orthorhombic KCuHfS3 (Cmcm, No. 63), (001) surface by r²SCAN => surface energy 0.53 J m⁻²
tetragonal MnNi4Zn3 (I4/mmm, No. 139), (101) surface, slab: large by RPBE => DFT-RPBE adsorption energy E_ads of S -1.64 eV
monoclinic SnS (tin monosulfide) (P21/m, No. 11) by r2SCAN+rVV10 => magnetic moment 0.00 μB/atom
Zn3Te2Se (Imm2) by HSE06 => calculated smallest valence-to-conduction band separation at the same k-point 2.06 eV, calculated band gap in the presence of spin-orbit coupling 1.83 eV
orthorhombic ordered CdSn0.5Si0.5N2 (Pmn21, No. 31) by DD-r2SCANH with spin-orbit coupling => calculated band gap 1.58 eV
Sb3Se2 (R-3m) by r2SCAN+rVV10 => formation energy -0.12 eV per atom
VW4Mo4 (Fmmm), (100) surface by r²SCAN => surface energy 3.28 J m⁻²
orthorhombic ScGe2 (scandium digermanide) (Cmcm, No. 63), (130) surface by r²SCAN => surface energy 1.07 J m⁻²
MAB phase manganese aluminum boride (Cmmm, No. 65), (010) surface by RPBE => DFT-RPBE adsorption energy E_ads of C 1.42 eV
Zn2Te3O8 (C2/c), (111) surface by r²SCAN => surface energy 0.37 J m⁻²
orthorhombic Sc2(HPO3)3 (Pnma, No. 62) by r²SCAN => calculated band gap 4.85 eV
trigonal Hf2ZrC3 (P-3m1, No. 164) by r²SCAN => formation energy -1.05 eV per atom
tetragonal Fe3Zn4 (I4/mmm, No. 139) by r²SCAN => formation energy 0.04 eV per atom
triclinic Zn15NiV16O48 (P1, No. 1) by r2SCAN+U => bulk modulus K 147 GPa
tetragonal CePd2Si2 (I4/mmm, No. 139) by r²SCAN => maximum on-site magnetic moment 0.85 Bohr magnetons, spontaneous magnetization 0.00 T, magnitude of the spin polarization at the Fermi level 0.00 %, E(lowest non-FM order) − E(FM) -8 meV per magnetic atom; vs experiment: ordered moment 0.62 μB (ThCr2Si2 type, for Ce, neutron diffraction)
monoclinic Hf15RhSi16 (Cm, No. 8) by r²SCAN => cell volume per atom 16.8 Å³/atom
ScInF6 (R-3) by r²SCAN => formation energy -3.53 eV per atom
trigonal Co3Al2Si (P-3m1, No. 164), (10-13) surface by r²SCAN => surface energy 2.24 J m⁻²
tetragonal La4TaN5 (I4, No. 79) by r²SCAN => cell volume per atom 16.8 Å³/atom
monoclinic Sr7Al12MoO24Se2 (Cm, No. 8) by r²SCAN (remark: the magnetic order is undecided) => maximum on-site magnetic moment 2.20 Bohr magnetons, spontaneous magnetization 0.06 T, E(lowest non-FM order) − E(FM) 0.0 meV per magnetic atom
C4N4Te (P212121) by HSE06 => calculated smallest valence-to-conduction band separation at the same k-point 2.25 eV, calculated band gap in the presence of spin-orbit coupling 2.26 eV
Ti2AlN (P63/mmc), (0001) surface, slab: large by r²SCAN => fluorine adsorption energy calculated with the r²SCAN functional -3.10 eV
rhombohedral Li5Ca2Zn12 (R-3m, No. 166) by r2SCAN+rVV10 => cell volume per atom 15.8 Å³/atom
SrNi4Sn2 (I4/mcm), (110) surface, no spin by r²SCAN => surface energy 1.16 J m⁻²